Calculated properties

1. Ag2GaBS4 (#82), (100) surface plane, 8.2 Å thick layer: HSE06 CBM depth below vacuum 3.73 eV
2. Pb3SnSe4, (110)-cut slab, ~12 Å slab cut parallel to {100} of the cubic parent structure, with Cd occupying the outermost Sn sites: HISS CBM depth below vacuum 3.36 eV
3. Zn2ZrF8 (C2/m), (001) surface, 8.5 Å film: SCAN+rVV10 CBM depth below vacuum 3.22 eV
4. ThOI2 (#160), ultrathin sheet, thickness 1 layer: rVV10 CBM depth below vacuum 4.33 eV
5. MgZn2S3 (#44), (010) surface plane, 11.6 Å thick layer: sX-LDA CBM depth below vacuum 3.79 eV
6. corundum-type In2S3, (11-20) surface plane, 13.1 Å thick layer: HSE12s CBM depth below vacuum 5.48 eV
7. SbSeCl (#166), ultrathin sheet, 5 monolayers: LDA (remark: doubtful) CBM depth below vacuum 5.68 eV
8. AlCl3, Pb at the Al position (PbAl) in a sheet, 1 of 8 replaced: LDA CBM depth below vacuum 6.89 eV
9. Rb2MgCl2I2 (#139), (100) surface plane, 5.1 Å thick layer: PBEsol CBM depth below vacuum 2.13 eV
10. SrBe2PAs (#107), (100) surface plane, 3.7 Å thick layer: HSE03 (remark: doubtful: the cells may differ in a second way, such as a distortion that only some of them made, so their differences needn't come from the stated change) CBM depth below vacuum 2.93 eV
11. LaAuS2 (C2/m), (010) surface, 11.5 Å film: r2SCAN CBM depth below vacuum 3.40 eV
12. MgCuAs (#156), (11-20) surface plane, 8.2 Å thick layer: PBEsol CBM depth below vacuum 4.22 eV
13. CsAuF6 (R-3m), (11-20) surface, 16.1 Å film: HSE06 CBM depth below vacuum 5.76 eV
14. Sn2GeSi (P21/m), (010) surface, 6.4 Å film, hydrogen-capped: WC CBM depth below vacuum 3.32 eV
15. In4P3As (#160), (11-20) surface plane, 4.2 Å thick layer: PBEsol CBM depth below vacuum 3.66 eV
16. Mg3BN3 (P63/m), (0001) surface, 4.5 Å film: PBEsol+D3(BJ) CBM depth below vacuum 2.85 eV
17. B2NP (#31), (100) surface plane, 12.9 Å thick layer: r2SCAN CBM depth below vacuum 3.81 eV
18. SnZnSSe (#156), ultrathin sheet, 2 monolayers: HISS (remark: doubtful) CBM depth below vacuum 3.77 eV
19. HfO2 (Pmn21), (100) surface, 8.5 Å film: r2SCAN CBM depth below vacuum 1.93 eV; vs measured: HfO2 (phase not stated): electron affinity = 2.7 eV
20. SrPdTe (I41md), (110) surface, 4.7 Å film: HSE06 CBM depth below vacuum 3.07 eV
21. KICl2 (C2/c), (001) surface, 4.3 Å film: HSE06 CBM depth below vacuum 3.16 eV
22. In2Al2PAs3 (P3m1), (11-20) surface, 4.1 Å film: PBEsol CBM depth below vacuum 3.71 eV
23. LaYS3 (P21/m), (110) surface, 10.6 Å film: HISS CBM depth below vacuum 4.08 eV
24. Ca2BN2F (Pnma), (001) surface, 5.0 Å film: r2SCAN+D4 CBM depth below vacuum 2.09 eV